Computed values

gallium aluminum phosphide (Ga$_{2}$AlP$_{3}$) (space group P$\bar{3}$m1); GFN1-xTB (tight binding); mean atomic volume 18.1 Å3/atom
fluorite-type cobalt disilicide (space group Fm$\bar{3}$m), -2.25% biaxial strain in the (110) plane; PBEsol; frequency of the lowest Γ-point optical mode (negative values denote imaginary frequencies) 339.3 cm-1